Compound; Symmetry; System; measured; Functional; Remark; Result
Ba2Mg3O5; Cmcm; -; -; r²SCAN; -; enthalpy of formation -2.8 eV atom⁻¹
AuFeSi2; R-3m; -; -; r²SCAN; the magnetic order is undecided; net magnetization 0.0 μB per atom
NaFeGa4O8; P2/m; (001) surface; -; r2SCAN+U; -; surface formation energy 1.0 J/m^2
Ca2Se4Ti; P1; -; -; r²SCAN; the magnetic order is undecided; "maximum on-site magnetic moment 0.30 μ_B; saturation magnetisation μ_0M_s 0.01 T; unsigned degree of spin polarisation at E_F 5 %; energetic preference for ferromagnetism over the lowest-lying alternative ordering 0.0 meV per magnetic atom"
Mn2S4V; Imma; -; -; r2SCAN+rVV10; -; "maximum on-site magnetic moment 4.05 μ_B; saturation magnetisation μ_0M_s 0.54 T; unsigned degree of spin polarisation at E_F 100 %; energetic preference for ferromagnetism over the lowest-lying alternative ordering -6 meV per magnetic atom"
CuHfNiO4; P-1; -; -; r2SCAN+U; the magnetic order is undecided; "maximum on-site magnetic moment 1.68 μ_B; saturation magnetisation μ_0M_s 0.16 T"
Ga2GeO5; Pnnm; -; density = 4.98 g/cm³; r²SCAN; -; "density 4.96 g/cm3; energy relative to competing phases 84 meV atom⁻¹; E_coh 4.87 eV atom⁻¹"
CrFeLaMnN4; P1; -; -; r²SCAN; -; enthalpy of formation -0.8 eV atom⁻¹
Ba4CuInBi4; Cm; -; -; r²SCAN; -; "density 6.49 g/cm3; energy relative to competing phases 67 meV atom⁻¹; E_coh 3.21 eV atom⁻¹"
CaO6RuScSr; P2_1; (110) facet; -; r²SCAN; -; surface formation energy 1.3 J/m^2
Cu3Ga4LiS8; P-4; (111) facet; -; r²SCAN; may be polar; surface formation energy 0.8 J/m^2
O5WZn2; Pc; -; -; r²SCAN; -; net magnetization 0.0 μB per atom
CrB-type BNb; -; -; density = 7.6 g/cm³ (Bf, orthorhombic); r²SCAN; -; "density 7.54 g/cm3; energy relative to competing phases -49 meV atom⁻¹; E_coh 7.16 eV atom⁻¹; electronic density of states at the Fermi level N(E_F) 0.23 per eV per atom"
Fe6O8(OH)2·H2O; C2; -; -; derived from the RPA on the spins' coupling (on r2SCAN+U's orbitals); -; RPA stabilization energy of the lowest antiferro- or ferrimagnetic order over FM 224 meV per magnetic atom
BrCl3Sb; P1; -; -; optB86b-vdW; -; net magnetization 0.0 μB per atom
O4SeTe; P2_1; -; -; diffusion Monte Carlo on cohesion (with LDA's fixed nodes); -; atomisation energy per atom calculated with diffusion QMC 3.41 eV atom⁻¹